Q: What does r2SCAN give for CaIrIn₄ (space group Pmma)?
A: The n(Ir 5d) per atom summed over filled states is 8.2, the EF-referenced center of mass of the occupied Ir 5d partial DOS is -2.63 eV, the n(In 5s) per atom summed over filled states is 1.1, the EF-referenced center of mass of the occupied In 5s partial DOS is -5.75 eV, the n(In 5p) per atom summed over filled states is 2.2 and the EF-referenced center of mass of the occupied In 5p partial DOS is -3.18 eV.

Q: What does r2SCAN+U+rVV10 give for Fe₂(NH₃)₁₀OCl₄·8NH₃ (space group P1̄)?
A: The n(H 1s) per atom summed over filled states is 0.5, the occupied H 1s band center relative to the valence band maximum is -6.14 eV, the n(Cl 3p) per atom summed over filled states is 5.7 and the occupied Cl 3p band center relative to the valence band maximum is -1.39 eV.

Task: estimate the r2SCAN+U result for YCrTiO6 (space group Cc).
Answer: electron effective mass for density of states calculations 9.6 mₑ, CB effective density of states at 300 K 7.5e+20 cm⁻³, CB1–CB2 separation within the CBM spin channel 0.00 eV, ΔE from CBM to opposite-spin CBM 1.05 eV, effective mass (holes) 7.4 mₑ and m*_DOS,h 5.1 mₑ

Task: estimate the r2SCAN+rVV10 shifted to the HSE06 gap result for RbKSbF₅ (space group Cmcm).
Answer: index of refraction for a-polarized light (589 nm) 1.61, refractive index along the b axis at 589 nm 1.55 and refractive index nc at 589 nm 1.61